r²SCAN gives ordered LaGa0.5Al0.5O3(02-21) (R-3) a specific surface energy of 1.49 J m-2.

r²SCAN predicts that ordered Ta0.5Nb0.5 (P4/nmm) has a volume per atom of 18.0 Å³/atom.

r²SCAN predicts that nickel metasilicate (P21/c) has a magnetic moment of 0.00 Bohr magnetons per atom.

r²SCAN gives La23RuO26(O2)11 (Pm) a crystal density of 6.09 g/cm³, an energy above the convex hull of competing phases of 41 meV atom⁻¹ and an energy of cohesion of 6.27 eV atom⁻¹.